Task: estimate the r2SCAN on HSE06 geometries result for a lanthanum–tantalum defect pair (La$_\text{Hf}$–Ta$_\text{Hf}$) in hafnium zirconate (No. 7) (polar orthorhombic phase, Hf and Zr in alternate (001) planes, charge +1, spin 1/2, about C1 symmetry, nucleus: La with 8 O at 2.29 to 2.96 Å, part of the defect, 2.32 Å from the atom with the most spin) (remark: a lower, rearranged state exists; the isotropic part lacks core polarization).
Answer: isotropic hyperfine constant a$_{iso}$ of ¹³⁹La 119 MHz and ¹³⁹La dipolar hyperfine term A$_{dip}$ (A∥ = A$_{iso}$ + 2A_dip) 50.3 MHz

Task: estimate the HSE06-D3(BJ)//r2SCAN+rVV10 result for the etch step (*O)2Si(OH)2 + H2O(g) + H2O(g) → (*O)Si(OH)3 + *OH + H2O(g) (H2O breaking the Si-O back bond, with a second H2O as the proton's relay; once the site has reacted with 1 H2O) on amorphous Si$_{2}$N$_{2}$O surface with 1.7 NH$_{2}$/nm², 3.4 OH/nm² and 3.4 NH/nm² (at the Si that starts bonded to O at 1.61, O at 1.62, O at 1.64 and O at 1.65 Å, whose 1.65 Å bond breaks, 1.18 nm² cell) (remark: not checked against measurements; its edge-sharing tetrahedra may be unusually reactive; one patch of a glass that a learned potential made; one site of one small amorphous model; the reference surface relaxed to a lower form; the surface is metastable, as it has a lower form).
Answer: reaction energy from separated reactants to separated products -0.74 eV and ΔE (separated reactants → adsorbed products) -1.15 eV

Q: What does RPBE ΔSCF on r2SCAN+rVV10 geometries give for an F atom (in F4W; bonded to W; one of 4 alike) of the adsorbed product of the step WF5* → WF4* + F* (earlier: WF6 dissociates at its bond to F) on uncovered (111) face of rhodium (coverage 1.01 per nm²) (remark: not checked against measurements; the product may have lower forms)?
A: The F 1s binding energy shift relative to F bonded to W in gas-phase WF$_{6}$ (work function of the adsorbate-free surface added) is -3.62 eV.

Q: What does rev-vdW-DF2 give for Si$_{2}$H$_{6}$* on Si-terminated tetragonal WSi$_{2}$(112) with F* preadsorbed at 14.5 nm⁻² (1.24 nm² cell) (remark: the surface itself rearranges; the layer rearranges into a lower form than its reference; the layer has a lower arrangement that the search missed; may include a further rebuilding of the surface)?
A: The maximum Si-H bond length within the adsorbate is 1.50 Å and the intramolecular Si–Si bond length of the adsorbed species is 2.35 Å.

Q: What does optB88-vdW on rev-vdW-DF2 geometries give for an ordered monolayer of C6H6O (R-OH → RO* + H*, R = phenyl, H* on a surface anion) on uncoated GaN(10$\bar{1}$0) substrate (4.06 molecules per nm², 2 per cell) (remark: not checked against measurements)?
A: The monolayer formation energy per molecule from the uncoated substrate and the vapor (negative values favorable) is -3.06 eV.

Task: estimate the r2SCAN result for a magnesium–oxygen defect pair (Mg$_\text{Ga}$–O$_\text{P}$) in cubic gallium(III) phosphide (charge -1, Cs symmetry, local vibrational mode: the highest of 3, shared by the defect's O and Mg).
Answer: isotopic shift in harmonic frequency when the defect's ¹⁶O is replaced by ¹⁸O -20.7 cm^-1 and Δω$_{harm}$ (²⁴Mg → ²⁶Mg at the defect Mg) -4.2 cm^-1

Task: estimate the PBEsol on rescaled r2SCAN geometries result for the Cl_Ni–O_Ni pair (with O off-center) in nickel monoaluminide (No. 221) (CsCl type structure, 108-site supercell, 5.27 Å apart, on lattice sites 4.96 Å apart, sharing no host neighbours, O beside 4 Al and 1 Ni) (remark: not checked against measurements; may include binding to the vacancy beside O; the interaction reaches far, so further shells and periodic images may matter).
Answer: binding energy of the complex (positive if association is favoured) 0.110 eV

Task: estimate the TASK on r2SCAN geometries result for MgZnO$_{2}$ in space group Pmc2₁ with 3.12% Nb substitution on the Mg sublattice, 6.6×10²⁰ cm⁻³ (ordered alloy, periodic array of neutral dopants, at the undoped r2SCAN lattice, no spin-orbit coupling) (remark: the same calculation in HSE06 missed its lab check).
Answer: theoretical Δ(E$_{C}$ − E$_{V}$) on doping for the host-like band edges -0.076 eV

Task: estimate the PBE0-D3(BJ)/SMD//B3LYP-D4 result for NH$_{3}$-promoted Si–N hydrolysis of the silicon nitride model cluster Si(NH$_{2}$)(OH)$_{2}$-N(SiH$_{3}$)$_{2}$ in water (3 further explicit waters, etchant at 1 mol/L, associative path) (remark: this method missed its lab check).
Answer: Gibbs free energy of association of the separated reactants into the reactant complex at 25 °C 4.7 kJ mol⁻¹, first transition-state free energy with respect to infinitely separated reactants (silicon–oxygen bond formation and hydrogen transfer, 25 °C) 51.7 kJ mol⁻¹, free energy of intermediate 1 (adduct) at 25 °C with respect to the separated reactants 49.2 kJ mol⁻¹, relative Gibbs energy of TS2 (hydrogen transfer, 25 °C, separated reactants as zero) 56.4 kJ mol⁻¹, free energy of intermediate 2 (an adduct) with respect to the isolated reactants at 25 °C 7.3 kJ mol⁻¹ and relative Gibbs energy of intermediate 3 (adduct, 25 °C, separated reactants = 0) 56.1 kJ mol⁻¹

Task: estimate the r2SCAN result for V_O defect in the interface region of HfO$_{2}$ on GaN(0001) (2.1 Å into the amorphous HfO2 from interface 2, the N face, (000-1), of GaN against HfO2, at a site bonded to 3 Hf, Fermi level at the VBM of GaN, against O2 molecules) (remark: one site in one model; a lower structure may be missing; not checked against measurements).
Answer: formation energy (q = +2) 2.48 eV

Q: What does r2SCAN+rVV10 give for the band of the umbrella of GeH3 bonded to Ir (one mode per cell) at the reacting site after the step GeH4 → GeH3* + H* on uncovered (111) face of iridium (1.0 nm² cell) (remark: such values missed their lab check in r2SCAN+rVV10; the product may have lower forms)?
A: The harmonic vibrational wavenumber ν̃ is 782 cm^-1 and the ω$_{harm}$ (D in place of H) is 559 cm^-1.

Q: What does r2SCAN give for an aluminum–lanthanum defect pair (Al$_\text{Hf}$–La$_\text{Hf}$) in m-hafnium dioxide (charge -2) (remark: such values missed their lab check)?
A: The initial-state ΔBE(O 1s) vs. defect-free crystal (single atom at r = 4.3 Å from defect center) is -0.64 eV.

Task: estimate the HISS result for C on O's site with added H near the interface of amorphous SiO$_{2}$ on amorphous InGaZnO$_{4}$ (model 2) (6.6 Å into the amorphous InGaZnO4 from interface 1) (remark: one site in one model; includes a wider rearrangement of the stack; the passivant doesn't stay bonded at the defect; not checked against measurements).
Answer: dissociation energy for release of a free H atom, defect charge q = 0 in both initial and final states 2.60 eV

Q: What does HSE06 on r2SCAN geometries give for an In atom (bonded to 5 O at 2.05 to 2.41 Å) in amorphous mixed oxide of indium, gallium and zinc in the atomic proportions 2:3:1 (defect-free, quenched sample 5) (remark: such values missed their lab check, which had only other elements; a learned potential made the glass)?
A: The ¹¹⁵In C_Q is -216 MHz.

Q: What does r2SCAN+rVV10 in VASP give for Nb4 cluster adsorbed on monolayer WS$_{2}$ (lowest form found, unreacted with the surface) (remark: this method missed its lab check)?
A: The cohesive energy per atom of the adsorbed cluster, including its bonding to the surface, vs. free atoms (positive = bound) is 3.99 eV.

Q: What does r2SCAN on HSE06 geometries give for an indium substitutional on tin (In$_\text{Sn}$) in rutile stannic oxide (No. 136) (charge 0, spin 1/2, about Cs symmetry, nucleus: O with 2 Sn at 2.15 to 2.17 Å and 1 In at 2.29 Å, with the most spin) (remark: in a test radical the isotropic part was over 25% off the all-electron value)?
A: The ¹⁷O Fermi contact term is -72.0 MHz and the A$_{dip}$(¹⁷O) (A∥ = A$_{iso}$ + 2A_dip) is -92.5 MHz.